DFT results

Task: estimate the rev-vdW-DF2 result for the CHCHCHCHCCH adsorbate on Mo(111).
Answer: shortest C–Mo bond length between adsorbate and surface 2.16 angstrom and maximum C-C bond length within the adsorbate 1.46 angstrom